First-principles data

## thermal ALD of iridium on the Ir(111) surface by sequential pulsing of (methylcyclopentadienyl)(1,5-cyclooctadiene)iridium(I) and HCOOH, doses: 10 Pa for 2 s then 100 Pa for 10 s, with 5 s purges, cod: 1,5-cyclooctadiene
a mean-field microkinetic model on rev-vdW-DF2 (worse than guessing on published processes) results
remark: this model missed its lab check; the model has no sink for the precursor's carbon, so any that stays limits growth; no growth of Ir, with solid C favoured; that may be false, as this functional puts deposition too far uphill
net areal density of Ir atoms added per cycle at 100 °C: 0.00 atoms/nm²
net areal density of Ir atoms added per cycle at 200 °C: 0.00 atoms/nm²
net areal density of Ir atoms added per cycle at 300 °C: 0.00 atoms/nm²
net areal density of Ir atoms added per cycle at 400 °C: 0.00 atoms/nm²

## thermal ALD of IrSi on Si-terminated IrSi(011) (axes b < a < c) from Ir(Me-amd)(CO)2, then Si2Cl6, then H2, doses: 10 Pa for 2 s then 100 Pa for 10 s then 100 Pa for 10 s, with 5 s purges, Me-amd: N,N'-dimethylacetamidinate
a mean-field microkinetic model on RPBE//rev-vdW-DF2 (worse than guessing on published processes) results
remark: this model missed its lab check; growth from the precursor alone may be false; the precursor already loosens a ligand as it lands; the model has no sink for the precursor's carbon, so any that stays limits growth; no growth of IrSi, with solid C favoured; that may be false, as this functional puts deposition too far uphill; not yet steady
net areal density of Ir atoms added per cycle at 100 °C: 0.00 atoms/nm²
net areal density of Si atoms added per cycle at 100 °C: 0.00 atoms/nm²